Calculated properties

cubic Cs$_2$KIrF$_6$ (space group Fm-3m), point defect Cd$_\text{Ir}$, 1 out of 4
functional: r²SCAN+rVV10
remark: doubtful: the run may have ended in a false, metastable or unconverged electronic or spin state
largest spin moment on one atom: 0.205 μB

trigonal PdFeTe$_2$ (space group P-3m1), (11-20) face, 8.0 Å thick
functional: r²SCAN+rVV10
density of states within about 0.2 eV of the Fermi level: 0.727 states/eV per atom
spin polarisation near the Fermi level: 29.30 %
largest spin moment on one atom: 3.292 μB